First-principles data

Fe4SiGe3 in Im-3m by sX-LDA => calculated band gap 0.00 eV
tetragonal CuO4Sc2 in P4/ncc by HSE (remark: not the ground state) => calculated band gap 2.69 eV
orthorhombic CsHO in Cmc21, at the lattice parameters of RbHO by GW (G₀W₀@HSE06) => calculated band gap 6.25 eV
D022 VPd3 in I4/mmm, +2% biaxial strain in the (001) plane, other dimensions held by AM05+SOC => calculated band gap 0.00 eV
W2P3 in P-6m2 by HSE => calculated band gap 0.00 eV
tetragonal GaNbO4 in I-4, uniaxial [110] strain of +2%, laterally clamped by evGW0@PBEsol => calculated band gap 7.29 eV
orthorhombic AsBaF in Cmcm by HSE => calculated band gap 0.00 eV
orthorhombic O6ScSn2Ta in Amm2 by sX-LDA => calculated band gap 2.89 eV
tetragonal Cl5Cs2Mo in P4/mmm by HSE (remark: not the ground state) => calculated band gap 1.97 eV
In3AlS6 in Cm by r2SCAN+D3(BJ) => calculated band gap 0.96 eV
orthorhombic In3N5Sc2 in Imm2 by r2SCAN+SOC => calculated band gap 1.31 eV
InScMo2O8 in P-3m1, on the lattice of InAlMo2O8 by HSE => calculated band gap 3.03 eV